DFT results

| Formula | Space group | Case | lab value | Functional | Result |
|---|---|---|---|---|---|
| tetragonal tin monoxide | - | atomically thin sheet, 1 monolayer | SnO (P4/nmm): electron affinity 3.8 eV (printed film about 4 nm thick, UPS) | LDA | electron affinity 2.72 eV |
| TaZr3Si2Ge2 | Fmmm, No. 69 | - | - | GGA-PBE | computed band gap 0.00 eV |